Simulation summary

1. 3.3 O atoms nm⁻² on initially bare Si0.5Ge0.5(100) with p(2×2) buckled dimers, surface unit cell of 1.23 nm²: r²SCAN+rVV10 (remark: a rebuilt layer, which a real surface needn't reach; from a provisional projection; one random arrangement of the alloy) mean ICOHP per O–Si bond, added O with 2 Si neighbours -8.27 eV, mean ICOBI per O–Si bond, added O with 2 Si neighbors 0.75